Crystal  Space group  System  Functional  Remark  Result
SnGe₄Te₄Se  R3m  free carriers (electrons)  r2SCAN+SOC  The undoped crystal's own electrons and holes change the coefficient by 10 μV/K or more up to 10¹⁸ per cm³ at 600 K and up to 10¹⁹ at 900 K, and the second set's often at heavier doping and lower temperature too. Those values hang on the gap, and on giving electrons and holes the same relaxation time. r2SCAN usually makes a gap too narrow. HSE06 gives these bands a gap of 0.61 eV  maximum PF/τ at 300 K 32 ×10¹⁰ W/(m K² s); maximum PF/τ at 600 K 100 ×10¹⁰ W/(m K² s); maximum PF/τ at 900 K 180 ×10¹⁰ W/(m K² s)
FeCo3Ir4  I4/mmm  -  r2SCAN+SOC  -  MAE/V 1.55 MJ/m³; MCA energy 0.25 meV per magnetic atom
amorphous Co71W15Zr14  -  -  r²SCAN  a learned potential made the glass; the density missed its lab check  mean coordination by solid-angle shells 12.370; mean bond length by solid-angle shells 2.65 Å
Fe₄CoRhSi₂  P-4m2  -  r2SCAN+SOC  -  local orbital moment on Rh for spin quantisation along the c axis 0.004 Bohr magnetons; local orbital moment on Co for spin quantisation along the a axis 0.037 Bohr magnetons; local orbital moment on Rh for spin quantisation along the a axis 0.009 Bohr magnetons
cubic YSb (100) on a SiO₂ (001) (I-42d) substrate  -  -  r2SCAN+rVV10  this method failed a lab check: work of separation  W_sep 0.41 J/m2
Ca₆N₃H₂  C2/m  -  r²SCAN  -  number of electrons in occupied 2p states per N atom 4.9; centroid of the occupied N 2p PDOS (E_VBM = 0) -1.29 eV; number of electrons in occupied 1s states per H atom 1.6; centroid of the occupied H 1s PDOS (E_VBM = 0) -3.87 eV
Zr₃Mn₂Au  P4/mmm  -  r²SCAN  -  EFG tensor eigenvalue Vzz for Au -23.2 ×10²¹ V/m²; (Vxx − Vyy)/Vzz at the Au site 0.00
amorphous Fe71B23Ge6  -  -  r²SCAN  a learned potential made the glass  modulus of elasticity 153.853 GPa
Sc5Co2Ag  I4/mcm  -  r2SCAN+SOC  -  local orbital moment on Co for spin quantisation along the c axis 0.034 Bohr magnetons; local orbital moment on Co for spin quantisation along the a axis 0.033 Bohr magnetons
Bi₂ZnZrO₆  R3  Al-on-Zn substitution (Al_Zn), at the allowed chemical potentials that minimize its formation energy  r2SCAN with HSE06 band edges  -  defect formation energy at mid-gap 0.24 eV
CsYAuTe3  Cmcm  197Au Mössbauer spectrum  r2SCAN+rVV10  -  ΔEQ(Au) -1.05 mm/s; EFG tensor eigenvalue Vzz for Au -9.00 ×10²¹ V/m²; (Vxx − Vyy)/Vzz at the Au site 0.78
MnCu₇  Fm-3m  -  r2SCAN+SOC  -  local orbital moment on Mn for spin quantisation along the c axis 0.008 Bohr magnetons; local orbital moment on Mn for spin quantisation along the a axis 0.009 Bohr magnetons